Simulation summary

DFT-PBEsol gives hexagonal ordered Ta0.5Nb0.5Pd3 (P-6m2, hexagonal) a calculated band gap of 0.00 eV. HSE06+D3(BJ) gives NbTe5 (Cmcm) a calculated band gap of 0.00 eV. DFT-PBEsol gives monoclinic CGeSi (010) (Cm, monoclinic) (8.3 Å thick film) a calculated band gap of 0.00 eV. In the lab, bulk Ni3P (I-4) shows a band gap of 0 eV (a metal, no gap). HISS gives orthorhombic Ni3P (001) (Cmcm, orthorhombic) (13.1 Å thick film) a calculated band gap of 0.00 eV. HISS gives cubic Hf3N4U (Pm-3m, cubic) a calculated band gap of 0.00 eV. DFT-r2SCAN predicts that Mg2Zn8Se2Te5S3 (Pm) has a calculated band gap of 1.23 eV. HISS predicts that a (11-20) slab of LaSi3Ta (film thickness ~9 Å, plane indexed on the ordered lattice, Ge replacing the outermost Si atoms) has a calculated band gap of 0.00 eV. M08-HX gives monoclinic Cd4SSe2Te (Pm, monoclinic) a calculated band gap of 3.54 eV. Experiment gives S2Sn (P-3m1) a band gap of 2.27 eV (monolayer). HSE06+D3 gives an isolated sheet of rhombohedral S2Sn (R-3m, rhombohedral) (2-layer-thick film) a calculated band gap of 2.45 eV. HISS predicts that trigonal O5Sc2Zn2 (P-3m1, trigonal) has a calculated band gap of 5.26 eV. DFT-PBEsol predicts that a (100) slab of AgGaSc (approximately 9 Å in thickness, {11-20}-oriented in the parent hexagonal frame, palladium in place of the outermost silver) has a calculated band gap of 0.00 eV. DFT-PBEsol gives the (010) surface of Ca4AuAgN2 (Amm2) (5.3 Å film) a calculated band gap of 0.00 eV. DFT (LDA) predicts that tetragonal FeTi2 (I4/mmm, tetragonal) has a calculated band gap of 0.00 eV. DFT-PBEsol predicts that tetragonal ordered Ba0.25Ca0.75Se (110) (P4/mmm, tetragonal) (12.2 Å thick film) has a calculated band gap of 1.82 eV. HSE03 gives the (110) surface of La5PtZn4 (P4/mmm) (10.4 Å film) a calculated band gap of 0.00 eV. HSEsol+SOC gives a (10-10) slab of Al3Ca3IrSi2 (film thickness ~12 Å, plane indexed on the ordered lattice, Mg replacing the outermost Ca atoms) a calculated band gap of 0.00 eV. DFT-HSE06 gives the (010) surface of WMoSiGe3 (Cm) (8.2 Å film) a calculated band gap of 0.00 eV. HSEsol predicts that trigonal Cd5Te6Zn (10-10) (P31m, trigonal) (20.4 Å thick film) has a calculated band gap of 1.87 eV. DFT-HSE06 predicts that orthorhombic CuSe3TlZr (Cmcm, orthorhombic) has a calculated band gap of 1.06 eV. DFT-HSE06 predicts that tetragonal Ag3Al2Cu (P4mm, tetragonal) has a calculated band gap of 0.00 eV. MS-PBEl predicts that cubic AgAl (001) (Fd-3m, cubic) (10.0 Å thick film) has a calculated band gap of 0.00 eV. DFT-HSE06 predicts that monoclinic Au4HfSc (010) (C2/m, monoclinic) (5.3 Å thick film) has a calculated band gap of 0.00 eV. HSE03 predicts that monoclinic CrHf2N4Ti2 (Cm, monoclinic) has a calculated band gap of 0.00 eV. DFT-PBEsol gives an isolated sheet of monoclinic HfSe2Te2Ti (Cm, monoclinic) (2-layer-thick film) a calculated band gap of 0.00 eV.